Q: What does r2SCAN give for KMoReO6 [P4mm]?
A: The D<sub>calc</sub> is 6.14 g/cc, the cohesion energy is 5.46 eV atom⁻¹ and the D(E<sub>F</sub>) is 0.241 per eV per atom.

Task: estimate the r2SCAN+rVV10 result for GdI<sub>2</sub> [P6<sub>3</sub>/mmc, no. 194].
Answer: D<sub>calc</sub> 6.24 g/cc, formation energy with respect to competing phases -72 meV/atom and cohesion energy 3.93 eV atom⁻¹

Task: estimate the r2SCAN result for epsilon-Cu<sub>3</sub>Sn [Pmmn, no. 59] (NM calculation).
Answer: D<sub>calc</sub> 9.16 g/cc, cohesion energy 3.70 eV atom⁻¹ and D(E<sub>F</sub>) 0.26 per eV per atom
Experimentally, Cu3Sn (orthorhombic Cu3Ti type, Pmmn) has a density of 8.9 g/cm³.

Task: estimate the r2SCAN result for ZrCr2B6 [P6/mmm].
Answer: D<sub>calc</sub> 5.55 g/cc, formation energy with respect to competing phases 40 meV/atom, cohesion energy 6.08 eV atom⁻¹ and D(E<sub>F</sub>) 0.30 per eV per atom

Q: What does r2SCAN+D4 give for C<sub>3</sub>Se<sub>2</sub>Cl<sub>4</sub> [P2<sub>1</sub>/m, no. 11]?
A: The D<sub>calc</sub> is 2.87 g/cc and the formation energy with respect to competing phases is 258 meV/atom.

Task: estimate the r2SCAN result for K2Mo3S13 [Cm].
Answer: D<sub>calc</sub> 2.76 g/cc, formation energy with respect to competing phases 70 meV/atom and cohesion energy 3.85 eV atom⁻¹

Q: What does r2SCAN+rVV10 give for cubic double perovskite Sr<sub>2</sub>CrSbO<sub>6</sub>?
A: The D<sub>calc</sub> is 6.08 g/cc and the cohesion energy is 5.39 eV atom⁻¹.

Task: estimate the r2SCAN+U result for CoFeO(AsO<sub>4</sub>) [C2/c, no. 15].
Answer: D<sub>calc</sub> 4.72 g/cc

Q: What does r2SCAN give for Rb<sub>2</sub>NpF<sub>8</sub> [I4/mmm, no. 139]?
A: The D<sub>calc</sub> is 3.85 g/cc, the formation energy with respect to competing phases is -25 meV/atom and the cohesion energy is 4.37 eV atom⁻¹.

Task: estimate the r2SCAN result for LaRh3CuSi [P-6m2].
Answer: D<sub>calc</sub> 9.00 g/cc, formation energy with respect to competing phases 34 meV/atom, cohesion energy 5.52 eV atom⁻¹ and D(E<sub>F</sub>) 0.54 per eV per atom

Q: What does r2SCAN give for NaZnAl<sub>3</sub>As<sub>4</sub> [P-43m, no. 215]?
A: The D<sub>calc</sub> is 3.91 g/cc, the formation energy with respect to competing phases is 156 meV/atom and the cohesion energy is 3.20 eV atom⁻¹.

Q: What does r2SCAN+rVV10 give for CuFeCl<sub>6</sub> [P2/m, no. 10]?
A: The D<sub>calc</sub> is 3.07 g/cc, the formation energy with respect to competing phases is 31 meV/atom and the cohesion energy is 2.99 eV atom⁻¹.